Calculated properties

Within DFT-PBEsol, Mn3Ni6InGa2 (#164) (-2.4% biaxial strain in the (0001) plane) is found to have a DOS near E_F (about ±0.4 eV) of 0.669 states/eV per atom, a spin polarization near the Fermi level of -25.65 % and a largest atomic spin magnetic moment of 3.364 Bohr magnetons.